Calculations on a periodically ordered alloy containing 1 P_Ge per 16 Ge lattice sites in Ge (Fd-3m) (neutral Ge15P cell of symmetry R3m, in tension along [111], other stresses relaxed) with r²SCAN yield a volumetric strain at a tensile strain of 15% of 10.7 %, a volumetric strain at a tensile strain of 17.5% of 12.6 % and a volumetric strain at a tensile strain of 20% of 14.8 %. With HISS, we obtain for carbon on the oxygen site near the interface of a-Al<sub>2</sub>O<sub>3</sub> on a-InGaZnO<sub>4</sub> (1.2 Å into the amorphous InGaZnO4 from interface 1) (remark: one site in one model; shallow levels aren't counted; includes a wider rearrangement of the stack; its depth differs with its charge) a stable defect charge at E<sub>F</sub> − E<sub>V</sub> = 0, with E<sub>V</sub> that of a-InGaZnO<sub>4</sub> of 6 e and a stable charge state at the CBM of amorphous InGaZnO<sub>4</sub> of 4 e. Calculations on the point defect Cr<sub>Si</sub> in zinc-blende SiGe (an ordered alloy, charge 0, spin 1, about Td symmetry, nucleus: Si with 4 Ge at 2.40 Å, 6.79 Å from the atom with the most spin, mean of 12 alike) with r²SCAN on HSE06 geometries (remark: may be spin-contaminated) yield a Voronoi spin population of the atom of 0.001 electrons. Calculations on a Ga atom (with a share of the trapped electrons; neighbours O at 1.90, 1.93, 2.12 and 2.31 Å; nearest metal Ga at 2.70 Å; 1.53 Å from the defect) at an O vacancy (charge 0; the missing O was bonded to 1 In and 2 Ga; nearest metals Ga at 1.5 Å, Ga at 1.6 Å, In at 2.3 Å, Zn at 2.9 Å and Zn at 2.9 Å) in amorphous In-Ga-Zn-O (In:Ga:Zn = 1:2:1) with r²SCAN (remark: a learned potential made the glass) yield a Δn<sub>s</sub> in the atomic sphere relative to the same atom without the defect of 0.10. With LAK ΔSCF on r²SCAN geometries, we obtain for a Zn atom (neighbours O at 1.95, 1.97 and 1.98 Å; H at 1.65 Å; nearest metal In at 2.87 Å; 1.64 Å from the defect) at interstitial H (charge -1; as H on metal; nearest metals Zn at 1.6 Å, In at 2.2 Å, Zn at 2.4 Å, Zn at 3.1 Å and In at 3.3 Å) in amorphous ternary oxide containing indium and zinc in a mole ratio of 1 to 2 (remark: not checked against measurements; a learned potential made the glass; usually not the lowest form at this charge; without the cell's charged background, about 0.2 eV higher per unit of positive charge) a ΔE<sub>B</sub>(Zn 2p) with respect to the pristine-film Zn average of -0.40 eV. With LAK with a full core hole on r²SCAN geometries, we obtain for an O atom (of a hydroxyl; neighbours Zn at 1.99 Å (which has 4 O), In at 2.16 Å (6 O), Ga at 2.30 Å (5 O); H at 0.973 Å; 0.97 Å from the defect) at interstitial H (charge +1; as a hydroxyl; nearest metals Zn at 2.5 Å, In at 2.7 Å, Ga at 2.8 Å, Ga at 3.0 Å and In at 3.1 Å) in amorphous In-Ga-Zn-O (In:Ga:Zn = 3:1:2) (remark: such values missed their lab check; a learned potential made the glass; the structure isn't a minimum in HSE06) a chemical shift of the O K absorption edge onset vs. the same atom with the defect absent of 2.35 eV and an O K-edge absorption centroid shift relative to the same atom without the defect of 0.64 eV. With r²SCAN, we obtain for the point defect B<sub>In</sub> in bixbyite In<sub>2</sub>O<sub>3</sub> (Ia-3) (on the 24d site with 6 O neighbours at a mean 2.19 Å) (remark: this charge state isn't settled) a r<sub>min</sub>(B–O), charge state q = +4 of 1.39 Å and a displacement of B from the lattice site in charge state +4 of 1.02 Å. Calculations on gaseous InCl(NH2) (name: amidochloroindium) with binary-encounter-Bethe (BEB) theory on G0W0 levels//ωB97X-D3(BJ) (remark: this method missed its lab check) yield a peak electron-impact total ionization cross section (TICS) of 10.9 Å².